Simulation summary

With r2SCAN, we obtain for a Mg-for-Ti substitution (MgTi) in anatase TiO2 (I41/amd) (ground-state structure at each charge state q) (remark: not checked against measurements) a lowest principal elastic dipole moment at charge -2 and E_F = E_v (positive sign: defect expands the lattice) of 0.6 eV, a middle eigenvalue of the elastic dipole tensor, charge state -2, E_F at the valence band maximum (positive for lattice expansion) of 8.0 eV and a largest principal value of the elastic dipole tensor in charge state -2 with the Fermi level at the VBM (positive for lattice expansion) of 8.0 eV.

With r2SCAN, we obtain for a Mn-for-Ga substitution (MnGa) in InGaZnO4 (P2/m) (cation-ordered structure, total magnetic moment 4 μB for q = 0 and 5 μB for q = -1) (remark: one charge would lose its carrier to a band) a mass-weighted lattice relaxation ΔQ between the 0 and -1 charge states of 2.51 amu^½ Å and a largest atom displacement on changing charge state, 0/-1 of 0.24 angstrom.

With r2SCAN, we obtain for interfacial W in the Rh(111)/Ti-TiN(111) coincidence interface (Ti-terminated TiN) (Γ = 1/1.00 atoms/nm², 16:13 interface supercell, twisted by 13.9°, TiN lattice strained -0.4% and -0.4%) (remark: this method missed its lab check; an idealized interface, with no sites tried inside the TiN; the conductor would break within itself first) a free-surface minus interface segregation energy per solute atom (Rice-Wang, negative = embrittling), with the solute on the Rh fracture surface of -0.58 eV and a Δ(2γ_int), solute on the Rh fracture surface of -0.09 J/m².

Calculations on 5-layer MoSe2 with AbA BcB AbA BcB AbA stacking (stacking listed bottom to top, anions in uppercase) with HSE06 on r2SCAN+rVV10 geometries (remark: not checked against measurements) yield a CBM energy at 0.56 of the distance from Γ to K, referenced to the top-surface vacuum level of -3.886 eV, a contribution of layer 1 from the bottom to the conduction band minimum of 9 %, a contribution of layer 2 from the bottom to the conduction band minimum of 22 %, a contribution of layer 3 from the bottom to the conduction band minimum of 37 %, a contribution of layer 4 from the bottom to the conduction band minimum of 22 % and a contribution of layer 5 from the bottom to the conduction band minimum of 9 %.